Simulation summary

GGA-PBEsol predicts that RuZn2Ga (P63/mmc) has a formation energy per atom of -0.1 eV atom⁻¹. PET-MAD-S 1.6+D3(BJ) (machine-learned potential) gives PSe2S3F (P1) a lowest zone-center optical phonon frequency (negative if imaginary) of 22.49 1/cm. r²SCAN gives W2TiSiC4 (P3m1) a formation energy per atom of 0.1 eV atom⁻¹. GGA-PBEsol gives TaPt2 (Cmcm) a room-temperature resistivity of 23 μΩ cm. LAK gives Mg4NbPN6 (Cm) a harmonic average of the effective mass of holes over crystal directions of 1.675 m_0. mBEEF gives Ag3BiS2Te2 (C2) a formation energy per atom of -0.1 eV atom⁻¹. r²SCAN+D3(BJ) predicts that BiSbAlS4Cl (Cm) (remark: doubtful) has a harmonic average of the effective mass of holes over crystal directions of 0.729 m_0. r²SCAN gives TiGeO4 (I-4m2) (remark: doubtful: two programs disagree under PBEsol) a directionally averaged lattice thermal conductivity κL at 300 K of 23.58 W/m-K, a κL perpendicular to c at 300 K of 26.32 W/m-K, a c-axis lattice thermal conductivity at 300 K of 18.09 W/m-K and a lattice thermal conductivity (κxx + κyy + κzz)/3 at 300 K with one isotope per element of 24.01 W/m-K. r²SCAN gives Cu2CdSiSSe3 (Cm) a lowest zone-center optical phonon frequency (negative if imaginary) of 49.71 1/cm. GGA-PBEsol predicts that Sr3CaN2F2 (R-3m) (remark: doubtful: the cell and its end members may not have kept one structure) has a mixing energy relative to Sr2NF and Ca2NF in the Fd-3m structure of 14.77 meV/atom. r²SCAN gives Sc2GaN3 (Immm) (+1.2% biaxial strain in the (001) plane) a V/N of 11 A^3/atom. AM05 gives CoAu2CuSn2 (Immm) (remark: not the ground state) a mean density of states in a window of roughly ±0.2 eV centred on EF of 0.644 states/eV per atom, a spin polarization near EF of -34.13 % and a highest spin magnetic moment among all atomic sites of 0.857 μB.